DFT results

| crystal | symmetry | system | functional | remark | equilibrium activation energy Q for diffusion via Zr vacancies in the Zr-rich limit, measured from its lowest-energy site [eV] | equilibrium activation energy for diffusion by the Zr vacancy mechanism, relative to its most stable site (C-rich limit) [eV] |
|---|---|---|---|---|---|---|
| ZrC | Fm-3m | dissolved Y, rich limits set by the pure elements or spontaneous vacancies, ignoring other compounds | RPBE on r2SCAN geometries | the same calculation in r2SCAN missed its lab check; this route is in doubt | 10.69 | 9.81 |